Calculated properties

formula & space group & system & functional & result \\
\hline
CaYPt2 & P4/mmm & +0.75% uniaxial strain along [001] & LDA & lowest optical-branch frequency at the BZ center (negative for an imaginary mode) 77.81 cm-1 \\
orthorhombic RhAl2Ru3Mo2 & Amm2 & - & LDA & DOS near E_F (about ±0.2 eV) 0.537 states/eV per atom \\
3R-WS2 & R3m & +6.75% shear strain between [11-20] and [0001] & rVV10 & lowest optical-branch frequency at the BZ center (negative for an imaginary mode) 278.0 cm-1 \\
Ni2CuZn & C2/m & - & r²SCAN & average Ni-site bond length (12 nearest neighbors) 2.514 Å \\